DFT results

r²SCAN0 predicts that ScAsSe3 in P21/m has a computed minimum direct band gap of 2.022 eV. GGA-PBEsol predicts that Ba2MgCd3Ge4 in C222 has a mean Cd–neighbor distance (4 nearest neighbors) of 2.792 angstrom. r²SCAN+SOC gives Ti3SnN2 in P63/mmc a formation energy of -1.41 eV/atom. GFN1-xTB (tight binding) predicts that Ge3Si4 in R3m, #160 has a mean atomic volume of 22.9 Å3/atom. MACE-MPA-0 (machine-learned potential) predicts that BeZn3Te4 in P-43m, #215 has a formation energy of -0.46 eV/atom. PET-MAD-S 1.6 (machine-learned potential) predicts that InGa3Sb2As2 in R3m, #160 has a mean atomic volume of 27.3 Å3/atom. r²SCAN+D3(BJ) predicts that hafnium molybdate in P-3m1, #164 has a CBM effective mass of 0.91 mₑ. r²SCAN gives Rh5Mg in Cmmm (remark: without LO-TO splitting) a highest optical phonon frequency at Γ of 310 1/cm. HSE gives LuAlTa2O8 in Cmmm a formation energy of -3.14 eV/atom. HSE predicts that ordered Ga0.4Al0.6As in R3m, #160 has a computed electronic band gap of 1.98 eV. GGA-PBEsol gives Zr2AuZn in I4/mmm, #139 a density of states N(E) averaged over approximately E_F ± 0.2 eV of 0.885 states/eV per atom, an average v_F of 4.857 10⁵ m/s, a shear modulus (VRH average) of 39.50 GPa, an E_VRH of 107.2 GPa, an elastic constant C11 of 152.8 GPa and an elastic constant C12 of 94.58 GPa. MACE-MPA-0+D3(BJ) (machine-learned potential) predicts that monochlorosilane in Cmc21, #36 (at 4 GPa) (remark: without LO-TO splitting) has a highest optical phonon frequency at Γ of 2247 1/cm. GGA-PBEsol predicts that AlTlSb2 in I-42d, #122 (on the lattice of AlTlBi2) has a lowest optical phonon frequency at Γ (imaginary shown as negative) of 36.00 1/cm. r²SCAN+D4 predicts that ordered In0.2Ga0.8As in I-4m2, #119 has a CBM effective mass of 0.04 mₑ. BLYP predicts that Ti5Pd in P4/mmm, #123 (remark: doubtful: it relaxed to a cell whose proportions differ from the given one's by over 8%) has a density of states N(E) averaged over approximately E_F ± 0.2 eV of 1.525 states/eV per atom. GGA-PBEsol gives TiCu3S4 in P-43m, #215 a lowest optical phonon frequency at Γ (imaginary shown as negative) of 84.48 1/cm, an electron-phonon coupling strength λ of 0.536 and a conduction-electron mean free path at 300 K of 1.741 nm. HSE gives BaZn2AlSn in I4mm, #107 a mean atomic volume of 24.4 Å3/atom. r²SCAN gives lithium orthoantimonate in P-43n, #218 a formation energy of -1.83 eV/atom. mTASK gives ordered Ga0.8Al0.2N in I-4, #82 a m_h* (harmonic average over directions) of 0.454 mₑ. DD-RSH-CAM predicts that Mg2NH in R-3m, #166 has a computed minimum direct band gap of 3.676 eV. HSE gives RuPt2CuAl2 in P-4m2, #115 a bulk modulus K of 162 GPa. DD-RSH-CAM predicts that MgInAlSe4 in I-4, #82 (+1.5% biaxial strain in the (110) plane) has a computed minimum direct band gap of 3.275 eV. GGA-PBEsol gives Sc2SeS2 in Fdd2 (remark: doubtful) an average electronic part of the relative permittivity of 9.310 and a n_∞ (orientational average) of 3.051. SOGGA predicts that lanthanum trialuminide in Pmmn, #59 has a density of states N(E) averaged over approximately E_F ± 0.2 eV of 0.363 states/eV per atom. MACE-MPA-0 (machine-learned potential) gives ZrRuAuZn in I-4m2, #119 a formation energy of -0.35 eV/atom. HSE predicts that Hf2CuAg in Cmm2, #35 has a computed electronic band gap of 0.00 eV. optB88-vdW predicts that BaRh3B2 in P6/mmm, #191 (-1% biaxial strain in the (0001) plane) has a computed electronic band gap of 0.00 eV. GGA-PBEsol predicts that BaMgBiF in P4/nmm, #129 (remark: doubtful) has a low-frequency dielectric constant of 17.9. GGA-PBEsol gives Ag2B in Immm a bulk modulus K of 141 GPa. r²SCAN gives TlHfS2Cl in P21/m, #11 (+3% uniaxial strain along [010]) (remark: without LO-TO splitting) a highest optical phonon frequency at Γ of 330 1/cm. r²SCAN+D3(BJ) predicts that TiZr2S6 in C2/m, #12 (remark: doubtful) has a CBM effective mass of 0.78 mₑ. HSE gives ordered PtSe0.5S0.5 in Fmmm, #69 (remark: doubtful: two programs disagree under PBEsol) a computed electronic band gap of 1.41 eV.